{"formula": "W13Cr3", "sg": "Amm2", "case": "substitutional titanium on the tungsten site (Ti_W) (site 2 of 7), site fraction 1/26", "xc": "HSEsol", "mean density of states in a window of roughly ±0.4 eV centred on E_F [states/eV per atom]": 0.335}
{"formula": "PdSe2", "sg": "Pa-3", "case": "V substituting for Pd, 1 in 8", "xc": "rev-vdW-DF2", "mean density of states in a window of roughly ±0.4 eV centred on E_F [states/eV per atom]": 0.626}
{"formula": "Al2SiS", "sg": "I-42d", "case": "(110) surface, 15.7 Å film", "xc": "HSE06", "E_surf [J/m2]": 0.79}
{"formula": "Cd4ZnSe2Te3(11-20) slab", "sg": "R3m", "case": "4.4-Å-thick slab", "xc": "r2SCAN", "average distance from each atom to its closest neighbor [Å]": 2.601, "distance between the top and bottom atomic planes of the slab [Å]": 3.045, "minimum atomic pair distance r_min [Å]": 2.393}
{"formula": "Hf5Ru4Zn", "sg": "P4/mmm", "case": "neutral Hf vacancy (site 1 of 3), 40-atom cell", "xc": "r2SCAN", "mean density of states in a window of roughly ±0.4 eV centred on E_F [states/eV per atom]": 0.320}
{"formula": "UOSe", "sg": "P4/nmm", "xc": "rMS-RPBEl", "maximum local spin moment [Bohr magnetons]": 2.041, "lab value": "ordered moment 2.2 μB (tetragonal, for U, neutron diffraction)"}
{"formula": "MgPb2SSe2(11-20) slab", "sg": "P3m1", "case": "6.1-Å-thick slab", "xc": "HSE06", "average distance from each atom to its closest neighbor [Å]": 2.642, "distance between the top and bottom atomic planes of the slab [Å]": 4.407, "minimum atomic pair distance r_min [Å]": 2.444}
{"formula": "La2Fe2P2N(110) slab", "sg": "C2/m", "case": "10.4-Å-thick slab", "xc": "HSE06", "E_vac − E_F [eV]": 1.93}
{"formula": "cubic BN", "case": "substitutional palladium on the boron site (Pd_B), site fraction 1/27", "xc": "r2SCAN", "lattice parameter a [Å]": 3.663, "mean dopant–neighbour distance over the 4 closest atoms [Å]": 1.899, "change in average atomic volume [%]": 4.495}
{"formula": "Sc4Rh2AuCu", "sg": "R-3m", "xc": "HSE06", "mean density of states in a window of roughly ±0.4 eV centred on E_F [states/eV per atom]": 0.457}
{"formula": "InGa3Al4Sb8", "sg": "C2", "xc": "PBEsol", "directional harmonic mean hole mass ⟨1/m_h*⟩⁻¹ [m_0]": 0.083}
{"formula": "Ta12SbAs17P6", "sg": "Cm", "xc": "HSE06", "mean density of states in a window of roughly ±0.4 eV centred on E_F [states/eV per atom]": 0.089}
{"formula": "La3ScZn4(110) slab", "sg": "P4/mmm", "case": "9.8-Å-thick slab", "xc": "r2SCAN", "mean density of states in a window of roughly ±0.2 eV centred on E_F [states/eV per atom]": 1.091}
{"formula": "Hf3ZrN", "sg": "Pm-3m", "case": "C substituting for N, 1 in 8", "xc": "r2SCAN", "mean density of states in a window of roughly ±0.4 eV centred on E_F [states/eV per atom]": 0.852}
{"formula": "Ba2CaAu", "sg": "R3m", "case": "neutral barium interstitial (Ba_i), 28 atoms per supercell, pure elements as reference", "xc": "HSE06", "remark": "doubtful: it includes the strain energy of another functional's geometry", "E_form [eV]": 0.08}
{"formula": "HfTiAs", "sg": "I4/mmm", "xc": "r2SCAN", "volume [Å³ per atom]": 17.2}